Ba2SrW2O9 (R-3m) / r²SCAN+D3(BJ) (remark: doubtful: it includes the strain energy of another functional's geometry) / formation energy referenced to the R-3m phases of Ba3W2O9 and Sr3W2O9 -6.902 meV per atom